First-principles data

Calculations on a neutral Se vacancy defect (site 2 of 2) in trigonal PtSSe (space group P3m1) (24-atom cell) with PBE+D3(BJ) yield a calculated HOMO-LUMO gap of 0.000 eV.
With HSE06@PBE, we obtain for C on the N site in tetragonal Ge2SiN4 (space group I-42d) (1 in 16) a calculated HOMO-LUMO gap of 2.256 eV, a total magnetization of the cell of 1 Bohr magnetons and a largest local magnetic moment (spin contribution) of 0.232 Bohr magnetons.
With DFT-PBEsol, we obtain for a neutral Pb-on-Sn antisite in PbSnTe2 (space group Cmmm) (under -1% of biaxial strain in the (110) plane ({100} on the underlying cubic axes), 32-atom cell) a calculated HOMO-LUMO gap of 0.020 eV.
With DFT-PBEsol, we obtain for Sn substituting for As (site 1 of 2) in Al5P3As2 (space group R3m) (1 in 8) (remark: doubtful: the moment doesn't fit the electron count, so bands are partly filled on this k-mesh) a calculated HOMO-LUMO gap of 0.000 eV.
With WC, we obtain for Si on the Ga site (site 3 of 3) in rhombohedral Ga3AlSb4 (space group R3m) (8.33% Si) a calculated HOMO-LUMO gap of 0.000 eV.
Calculations on trigonal In3AlN4 (space group P3m1) with DFT-PBEsol yield a calculated HOMO-LUMO gap of 0.112 eV.
Calculations on the neutral Ar interstitial in trigonal In2AlP3 (space group P3m1) (24-atom cell) with DFT-PBEsol yield a calculated HOMO-LUMO gap of 0.114 eV.
Calculations on Hg on the Ga site in rhombohedral InGaZnO4 (space group R3m) (1 in 4) with HSEsol yield a calculated HOMO-LUMO gap of 0.952 eV, a total magnetization of the cell of 1 Bohr magnetons and a largest local magnetic moment (spin contribution) of 0.282 Bohr magnetons.
Calculations on Ta on the W site (site 2 of 3) in monoclinic WMoSi4 (space group P2) (1 in 6) with WC yield a calculated HOMO-LUMO gap of 0.000 eV.
With RPBE, we obtain for chalcopyrite CuInS2 a calculated HOMO-LUMO gap of 0.062 eV.
With DFT-PBE, we obtain for a neutral C vacancy defect (4-fold site) in hexagonal ZrSiC2 (space group P6_3mc) (32-atom cell) (remark: doubtful: the moment doesn't fit the electron count, so bands are partly filled on this k-mesh) a calculated HOMO-LUMO gap of 0.000 eV.
Calculations on ferroelectric NaNO2 with HSE06@PBE yield a calculated HOMO-LUMO gap of 4.347 eV.
Calculations on orthorhombic InAs (space group Imm2) (under +2.25% of biaxial strain in the (110) plane) with DFT-r2SCAN yield a calculated HOMO-LUMO gap of 0.000 eV.
Calculations on C on the N site (next to 4 Sc and 2 Y) in orthorhombic YSc2N3 (space group Cmcm) (8.33% C) with DFT-PBEsol yield a calculated HOMO-LUMO gap of 0.000 eV.
With DFT (LDA), we obtain for monoclinic Ga3Al2Sb5 (space group Cm) a calculated HOMO-LUMO gap of 0.199 eV.
Calculations on trigonal Cd5HgS3Te3 (space group P3m1) with PBE+D3 yield a calculated HOMO-LUMO gap of 0.000 eV.